Compound	Symmetry	System	Method	Remark	Result
rhombohedral Ba<sub>6</sub>PRh	No. 148	-	DFT-r2SCAN	-	worst-axis ρ<sub>0λ</sub> 114 ×10⁻¹⁶ Ω m²
trigonal BiO<sub>6</sub>PdSb	No. 163	-	r2SCAN with spin–orbit coupling	The undoped crystal's own electrons and holes change the coefficient by 10 μV/K or more up to 10¹⁸ per cm³ at 900 K, and the second set's often at heavier doping and lower temperature too. Those values hang on the gap, and on giving electrons and holes the same relaxation time. r2SCAN usually makes a gap too narrow. HSE06 gives these bands a gap of 2.10 eV	thermoelectric power of the undoped crystal at 600 K -111 uV/K
ZnAu2F8	C2/m	-	r2SCAN+rVV10	-	principal component of the electric field gradient at the gold site -31.1 ×10²¹ V/m²; gold electric field gradient (EFG) asymmetry parameter 0.04
trigonal PdPtRh	No. 156	-	DFT-r2SCAN	-	principal component of the electric field gradient at the platinum site 1.46 ×10²¹ V/m²; platinum electric field gradient (EFG) asymmetry parameter 0.00
CrVO2Br2	Pmm2	-	r2SCAN with spin–orbit coupling	-	MAE/V 0.068 MJ/m³; E<sub>MAE</sub> 0.023 meV per magnetic atom
BaAl2Si2	Pnma	-	r2SCAN with spin–orbit coupling	The undoped crystal's own electrons and holes change the coefficient by 10 μV/K or more up to 10²⁰ per cm³ at 300 K, up to 10²⁰ at 600 K and up to 10²¹ at 900 K, and the second set's often at heavier doping and lower temperature too. Those values, of which some even have their sign reversed, hang on the overlap, and on giving electrons and holes the same relaxation time. r2SCAN can close a real gap. HSE06 gives these bands no gap	thermopower of the undoped material at 300 K assuming DOS-proportional scattering -9 uV/K
PdSb<sub>2</sub> on top of BAs (001)	-	-	DFT-r2SCAN	-	interfacial energy 0.58 J/m2
MgZnS2	P-4m2	Mn on Mg's site, in the growth that favours it most	r2SCAN with HSE06 band edges	-	defect formation energy ΔH<sub>D</sub>,q (q = +3, E<sub>F</sub> = E<sub>V</sub>) 0.06 eV; defect formation energy ΔH<sub>D</sub>,q (q = +2, E<sub>F</sub> = E<sub>V</sub>) -0.53 eV; defect formation energy ΔH<sub>D</sub>,q (q = +1, E<sub>F</sub> = E<sub>V</sub>) -0.54 eV; defect formation energy ΔH<sub>D</sub>,q (q = 0, E<sub>F</sub> = E<sub>V</sub>) 0.01 eV
hexagonal Sc<sub>3</sub>Y	No. 194	-	DFT-r2SCAN	-	electron count per formula unit in the interstitial region 0.11
monoclinic Cu<sub>2</sub>S<sub>3</sub>Si	-	-	DFT-r2SCAN	-	Fröhlich coupling constant α for holes 0.464; polaron binding energy for holes 23 meV; hole-polaron mass m<sub>pol</sub> 1.3 m_e
monoclinic HfS<sub>4</sub>Te	No. 10	-	r2SCAN+rVV10 shifted to the HSE06 gap	-	calculated onset energy in excess of the band gap E<sub>g</sub> 0.16 eV; direct optical absorption coefficient α at λ = 589 nm 10 per μm
tetragonal CrMoSc<sub>2</sub>	No. 99	-	r2SCAN with spin–orbit coupling	-	orbital moment per Mo atom (M ∥ c) -0.004 μ_B; Mo orbital moment for magnetization along the a axis -0.004 μ_B